Computed values

- Ac1 Ba2 I2 La1 O4 in Cm, #8: PBEsol total energy with respect to the Amm2 configuration with 53% unlike-atom pairs -2.636 meV per atom